Calculated properties

HSE06 run on In vacancy near the interface of Al2O3 on cation-terminated In0.5Ga0.5As(001), 3.3 Å into the In0.5Ga0.5As from interface 2, the lower cation-terminated (001) face of In0.5Ga0.5As against Al2O3, at a site bonded to 4 As (remark: one site in one model; the defect moves or rebonds away from this site; this method missed its lab check) finished: isotropic As-75 hyperfine coupling constant of the atom with the largest spin density, charge state +2 = 348.8 MHz